Formula & System & Theory & Remark & Result \\
\hline
amorphous Si3N4 with 4.3 NH2 and 4.3 NH per 100 Å² of surface & reaction [C4H7O2]* + Hf(NMe2)4 → NMe2* + [C4H7O2]Hf(NMe2)3 (Hf(NMe2)4 = tetrakis(dimethylamido)hafnium) at a full inhibitor layer of butanoic acid (bound by nPrCOOH + NH2* → C4H7O2* + NH3; 4.3 per nm²), less one molecule per cell,, slab cell with a surface area of 1.16 nm² & r2SCAN+rVV10 & not checked against measurements; a higher saddle may lie on the way; its edge-sharing tetrahedra may be unusually reactive; one patch of a glass that a learned potential made; the slab has a lower form & transition-state level, with the zero of energy at the separated reactants 2.15 eV; energy barrier with respect to the adsorbed state 2.94 eV \\
SiOCH model surface of methylated a-SiO2 (2.8 Si-CH3/nm², 1.4 OH/nm²) & reaction O-[C10H23Si]* + Ru(EtCp)2 → O-Ru(EtCp)* + [C10H23Si]EtCp (Ru(EtCp)2 = bis(ethylcyclopentadienyl)ruthenium) at a full inhibitor layer of (dimethylamino)dimethyl(octyl)silane (bound by SiMe2(nOct)(NMe2) + H* → SiC10H23* + C2H7N; 0.7 per nm²), slab cell with a surface area of 1.45 nm² & rev-vdW-DF2//r2SCAN+rVV10 & not checked against measurements; a higher saddle may lie on the way; from a constrained structure, not a true saddle; one patch of a glass that a learned potential made; the slab may have a lower form & transition-state level, with the zero of energy at the separated reactants 2.86 eV; energy barrier with respect to the adsorbed state 3.49 eV \\
bare (0001) face of ruthenium & reaction Ru(dmbd)(CO)3 → C9H9O3Ru* + H* (by C-H scission; Ru(dmbd)(CO)3 = tricarbonyl(2,3-dimethylbutadiene)ruthenium) at a full inhibitor layer of butylphosphonic acid (bound by BuPO3H2 → PC4H10O3* + ½ H2; 5.7 per nm²), slab cell with a surface area of 1.57 nm² & optB88-vdW//r2SCAN+rVV10 & not checked against measurements; a structure isn't fully relaxed; a surface atom is drawn up, over an unknown barrier; from a constrained structure, not a true saddle; the reference layer relaxed to a lower form & transition-state level, with the zero of energy at the separated reactants 7.11 eV; energy barrier with respect to the adsorbed state 7.79 eV; shift of the transition-state energy by the inhibitor, inhibited less uninhibited surface, each at its best site 9.98 eV \\
bare (110) face of tungsten & reaction [C4H12NSi]* + Ta(NMe2)5 → NMe2* + [C4H12NSi]Ta(NMe2)4* (Ta(NMe2)5 = pentakis(dimethylamido)tantalum) at a full inhibitor layer of bis(dimethylamino)dimethylsilane (bound by SiMe2(NMe2)2 → SiC4H12N* + C2H6N*; 1.3 per nm²), slab cell with a surface area of 1.48 nm² & rev-vdW-DF2//r2SCAN+rVV10 & not checked against measurements; from a constrained structure, not a true saddle & transition-state level, with the zero of energy at the separated reactants 3.90 eV; energy barrier with respect to the adsorbed state 4.52 eV \\
amorphous Al2O3 film surface with an areal OH density of 7.2/nm² & reaction Mo(C6H6)2 → Mo(C6H6)* + C6H6 at a full inhibitor layer of bis(dimethylamino)dimethylsilane (bound by SiMe2(NMe2)2 + H* → SiC4H12N* + C2H7N; 1.8 per nm²), slab cell with a surface area of 1.11 nm² & rev-vdW-DF2//r2SCAN+rVV10 & not checked against measurements; a structure isn't fully relaxed; from a constrained structure, not a true saddle; one patch of a glass that a learned potential made; the slab has a lower form & transition-state level, with the zero of energy at the separated reactants 1.17 eV; shift of the transition-state energy by the inhibitor, inhibited less uninhibited surface, each at its best site 0.10 eV \\
amorphous HfO2 film surface with an areal OH density of 6.7/nm² & reaction Hf(NMe2)4 → HfC8H24N4(H)* (in which the surface's O-H bond parts, with what it took from the surface in brackets; Hf(NMe2)4 = tetrakis(dimethylamido)hafnium) at a full inhibitor layer of bis(dimethylamino)dimethylsilane (bound by SiMe2(NMe2)2 + H* → SiC4H12N* + C2H7N; 1.7 per nm²), slab cell with a surface area of 1.19 nm² & optB88-vdW//r2SCAN+rVV10 & not checked against measurements; one patch of a glass that a learned potential made & transition-state level, with the zero of energy at the separated reactants -0.52 eV; energy barrier with respect to the adsorbed state 0.64 eV; shift of the transition-state energy by the inhibitor, inhibited less uninhibited surface, each at its best site 1.76 eV \\